LC-ωPBE-D3(BJ)/SMD//B3LYP-D4 gives the Si–N bond-breaking reaction of Si(NH<sub>2</sub>)<sub>2</sub>(OH)-NHSiH<sub>3</sub> (a cluster representing silicon nitride) with F⁻ and NH<sub>4</sub>⁺ in water (1 M pre-complexed etchant, +3 explicit H2O, associative route) (remark: this method missed its lab check) a ΔG for forming the fourth intermediate, an adduct, from the isolated reactants at 25 °C of 17.7 kJ mol⁻¹, a ΔG of TS5 (Si–N cleavage) vs. separated reactants at 25 °C of 31.3 kJ mol⁻¹ and a G(product complex) − G(separated reactants) at 25 °C of -29.3 kJ mol⁻¹.

ωB97M-V/SMD//B3LYP-D4 gives the cleavage of the Si–N bond in the silicon nitride model cluster Si(NH<sub>2</sub>)<sub>3</sub>-NHSiH<sub>3</sub> by aqueous OH⁻ in the presence of N(CH<sub>3</sub>)<sub>4</sub>⁺ (1 M pre-complexed etchant, +3 explicit H2O, associative route) (remark: this method missed its lab check) a ΔG for forming the fourth intermediate, an adduct, from the isolated reactants at 25 °C of 53.4 kJ mol⁻¹, a ΔG of TS5 (Si–N cleavage) vs. separated reactants at 25 °C of 59.4 kJ mol⁻¹ and a G(product complex) − G(separated reactants) at 25 °C of -22.7 kJ mol⁻¹.

PBE0-D3(BJ)/SMD//B3LYP-D4 predicts that the aqueous cleavage of the Si-N bond of SiF3-NHSiH3 (a cluster model of silicon nitride) by water (helped by H3PO4) (3 further explicit waters, etchant at 1 mol/L, associative path) (remark: this method missed its lab check) has a ΔG for forming the fourth intermediate, an adduct, from the isolated reactants at 25 °C of -28.8 kJ mol⁻¹, a ΔG of TS5 (Si–O cleavage) vs. separated reactants at 25 °C of 11.7 kJ mol⁻¹, a free energy of intermediate 5 (adduct) at 25 °C with respect to the separated reactants of -10.0 kJ mol⁻¹ and a G(product complex) − G(separated reactants) at 25 °C of -20.5 kJ mol⁻¹.

ωB97M-V/SMD//B3LYP-D4 gives aqueous Si-N scission with H<sub>3</sub>PO<sub>4</sub> as the etching species (Si(NH<sub>2</sub>)<sub>3</sub>-NHSi(CH<sub>3</sub>)<sub>3</sub> cluster for SiCN) (1 M etchant, 3 more waters treated explicitly, associative channel) (remark: this method missed its lab check) a ΔG for forming the fourth intermediate, an adduct, from the isolated reactants at 25 °C of -59.6 kJ mol⁻¹, a G(TS5) − G(separated reactants) for H transfer at 25 °C of -51.1 kJ mol⁻¹, a free energy of intermediate 5 (adduct) at 25 °C with respect to the separated reactants of -54.3 kJ mol⁻¹, a Gibbs energy of the sixth transition state relative to the separated reactants (Si-O forms, 25 °C) of -26.8 kJ/mol, an INT6 adduct free energy at 25 °C referenced to infinitely separated reactants of -88.1 kJ mol⁻¹ and a Gibbs energy of the seventh transition state relative to the separated reactants (H transfer, 25 °C) of -51.8 kJ/mol.

ωB97M-V/SMD//B3LYP-D4 gives aqueous Si–H oxidation of SiHF<sub>2</sub>-H with HO<sub>2</sub>⁻ as the oxidizing agent (with 3 extra water molecules treated explicitly, 1 mol L⁻¹ etchant, oxidation via a multistep mechanism) (remark: this method missed its lab check) a ΔG for forming the fourth intermediate, an adduct, from the isolated reactants at 25 °C of -49.5 kJ mol⁻¹ and a G(product complex) − G(separated reactants) at 25 °C of -506.9 kJ mol⁻¹.

LC-ωPBE-D3(BJ)/SMD//B3LYP-D4 gives the silicon nitride wet-etch step in which water, aided by NH<sub>3</sub>, cleaves the Si-N bond of the model cluster Si(NH<sub>2</sub>)<sub>2</sub>(OH)-NHSiH<sub>3</sub> in aqueous solution (1 M etchant, 3 more waters treated explicitly, associative channel) (remark: this method missed its lab check) a ΔG for forming the fourth intermediate, an adduct, from the isolated reactants at 25 °C of 11.8 kJ mol⁻¹, a ΔG of TS5 (Si–N cleavage) vs. separated reactants at 25 °C of 15.7 kJ mol⁻¹ and a G(product complex) − G(separated reactants) at 25 °C of -26.3 kJ mol⁻¹.

r2SCAN-D4/SMD//B3LYP-D4 predicts that the aqueous cleavage of the Sn-O bond of Sn(CH3)(OH)2-OSn(OH)2CH3 (a cluster model of a tin-oxo resist) by two HF (3 further explicit waters, etchant at 1 mol/L, its parts already together, a path on which the metal first binds the new group) (remark: this method missed its lab check; includes the metal's uptake of water; the metal may hold too few waters; forms with a further bridge, which can be much lower, were left out) has a Gibbs energy of the fourth intermediate relative to the separated reactants (with the bond whole and a new group other than water on the metal, 25 °C) of -71.7 kJ/mol, a ΔG of TS5 (Sn–O cleavage) vs. separated reactants at 25 °C of -42.7 kJ mol⁻¹ and a G(product complex) − G(separated reactants) at 25 °C of -55.7 kJ mol⁻¹.

ωB97M-V/SMD//B3LYP-D4 predicts that the aqueous cleavage of the Si-O bond of Si(OH)3-OB(OH)3⁻ (a cluster model of borosilicate glass) by HF with H3O⁺ (1 M pre-complexed etchant, +3 explicit H2O, associative route) (remark: this method missed its lab check) has a ΔG for forming the fourth intermediate, an adduct, from the isolated reactants at 25 °C of -29.4 kJ mol⁻¹, a ΔG of TS5 (Si–O cleavage) vs. separated reactants at 25 °C of -17.3 kJ mol⁻¹ and a G(product complex) − G(separated reactants) at 25 °C of -46.6 kJ mol⁻¹.

r2SCAN-D4/SMD//B3LYP-D4 gives the aqueous cleavage of the Si-N bond of Si(NH2)F2-N(SiH3)2 (a cluster model of silicon nitride) by water (helped by H3PO4) (3 further explicit waters, etchant at 1 mol/L, associative path) (remark: this method missed its lab check) a ΔG for forming the fourth intermediate, an adduct, from the isolated reactants at 25 °C of -27.5 kJ mol⁻¹, a G(TS5) − G(separated reactants) for H transfer at 25 °C of 7.7 kJ mol⁻¹, a free energy of intermediate 5 (adduct) at 25 °C with respect to the separated reactants of -13.9 kJ mol⁻¹, a ΔG(isolated reactants → TS6) at 25 °C with the Si-N bond breaking in TS6 of 6.2 kJ mol⁻¹ and a G(product complex) − G(separated reactants) at 25 °C of -54.8 kJ mol⁻¹.

PBE0-D3(BJ)/SMD//B3LYP-D4 predicts that the nucleophilic cleavage by F⁻ of the Si–N bond in the Si(NH2)3-NHSi(OH)3 cluster model of Si3N4 in aqueous media (3 additional explicit H₂O, etchant at 1 mol L⁻¹, associative reaction path) (remark: this method missed its lab check) has a ΔG for forming the fourth intermediate, an adduct, from the isolated reactants at 25 °C of 21.8 kJ mol⁻¹, a ΔG of TS5 (Si–N cleavage) vs. separated reactants at 25 °C of 31.6 kJ mol⁻¹ and a G(product complex) − G(separated reactants) at 25 °C of -30.1 kJ mol⁻¹.

ωB97M-V/C-PCM//B3LYP-D4 predicts that the Si–N bond-breaking reaction between OH⁻ and a cluster mimicking silicon nitride (SiF<sub>3</sub>-NH<sub>2</sub>) under aqueous conditions (1 M etchant, 3 more waters treated explicitly, associative channel) (remark: this method missed its lab check) has a ΔG for forming the fourth intermediate, an adduct, from the isolated reactants at 25 °C of -64.0 kJ mol⁻¹, a ΔG of TS5 (Si–N cleavage) vs. separated reactants at 25 °C of -57.1 kJ mol⁻¹ and a G(product complex) − G(separated reactants) at 25 °C of -113.8 kJ mol⁻¹.

ωB97M-V/SMD//B3LYP-D4 gives the aqueous oxidation of the Si-H bond of Si(NH2)3-H (a cluster model of hydrogen-rich nitride or polysilazane) by H2O2 (with 3 extra water molecules treated explicitly, 1 mol L⁻¹ etchant, oxidation via a multistep mechanism) (remark: this method missed its lab check) a ΔG for forming the fourth intermediate, an adduct, from the isolated reactants at 25 °C of -22.4 kJ mol⁻¹ and a G(product complex) − G(separated reactants) at 25 °C of -460.5 kJ mol⁻¹.

DLPNO-CCSD(T)/CBS//B3LYP-D4 plus ωB97M-V/SMD solvation predicts that the aqueous cleavage of the Si-O bond of Si(OH)F2-OSiH3 (a cluster model of SiO2) by two HF (3 further explicit waters, etchant at 1 mol/L, its parts already together, associative path) (remark: this method missed its lab check) has a ΔG for forming the fourth intermediate, an adduct, from the isolated reactants at 25 °C of 12.7 kJ mol⁻¹, a free energy of intermediate 5 (adduct) at 25 °C with respect to the separated reactants of -11.7 kJ mol⁻¹, a Gibbs energy of the sixth transition state relative to the separated reactants (Si-O breaks and H transfer, 25 °C) of 20.0 kJ/mol and a G(product complex) − G(separated reactants) at 25 °C of -10.0 kJ mol⁻¹.

ωB97M-V/C-PCM//B3LYP-D4 gives the aqueous cleavage of the Si-O bond of Si(OH)3-OAl(OH)3⁻ (a cluster model of a silicate of Al) by HF with H3O⁺ (1 M pre-complexed etchant, +3 explicit H2O, associative route) (remark: this method missed its lab check; includes the metal's uptake of water; the metal may hold too few waters; forms with a further bridge, which can be much lower, were left out) a ΔG for forming the fourth intermediate, an adduct, from the isolated reactants at 25 °C of -37.5 kJ mol⁻¹, a ΔG of TS5 (Si–O cleavage) vs. separated reactants at 25 °C of -30.5 kJ mol⁻¹ and a G(product complex) − G(separated reactants) at 25 °C of -44.8 kJ mol⁻¹.

DLPNO-CCSD(T)/CBS//B3LYP-D4 plus ωB97M-V/SMD solvation gives the Si–N scission of a water-solvated silicon nitride cluster (Si(NH<sub>2</sub>)<sub>3</sub>-N(SiH<sub>3</sub>)<sub>2</sub>) by HF in combination with the H<sub>3</sub>O⁺ cation (1 M pre-complexed etchant, +3 explicit H2O, associative route) (remark: this method missed its lab check) a ΔG for forming the fourth intermediate, an adduct, from the isolated reactants at 25 °C of -164.9 kJ mol⁻¹, a Gibbs free energy of the fifth transition state (2 H transfers) relative to the separated reactants at 25 °C of -75.5 kJ mol⁻¹, a free energy of intermediate 5 (adduct) at 25 °C with respect to the separated reactants of -98.0 kJ mol⁻¹, a ΔG(isolated reactants → TS6) at 25 °C with the Si-N bond breaking in TS6 of -90.3 kJ mol⁻¹ and a G(product complex) − G(separated reactants) at 25 °C of -195.5 kJ mol⁻¹.

ωB97M-V/C-PCM//B3LYP-D4 gives the aqueous cleavage of the Si-N bond of Si(NH2)2F-NHSiH3 (a cluster model of silicon nitride) by NH2OH (by its O) (1 M etchant, 3 more waters treated explicitly, associative channel) (remark: this method missed its lab check) a ΔG for forming the fourth intermediate, an adduct, from the isolated reactants at 25 °C of 24.8 kJ mol⁻¹, a Gibbs energy of the fifth transition state relative to the separated reactants (Si-O forms, 25 °C) of 47.7 kJ/mol, a free energy of intermediate 5 (adduct) at 25 °C with respect to the separated reactants of -28.6 kJ mol⁻¹, an INT6 adduct free energy at 25 °C referenced to infinitely separated reactants of 31.5 kJ mol⁻¹, a Gibbs free energy of intermediate 7 (adduct) relative to the separated reactants at 25 °C of 18.3 kJ mol⁻¹ and a Gibbs energy of the eighth transition state relative to the separated reactants (Si-N breaks, 25 °C) of 19.1 kJ/mol.